Crystal; Symmetry; System; Functional; Remark; Result
ordered Sn0.5Si0.5O2; P-42_1m; -; PBE+D3; doubtful: it includes the strain energy of another functional's geometry; formation energy -1.98 eV atom⁻¹
Li4AgCl5; I4/mmm; -; PBE; -; conduction-band effective mass 0.52 m_e
NaSnP; P63mc; (11-20) surface, 5.9 Å film; PBE; -; ionization energy 4.20 eV
NbSSe; P-3m1; sheet, 1 layer; PBE; -; DOS within ~0.2 eV of EF 0.905 states/eV per atom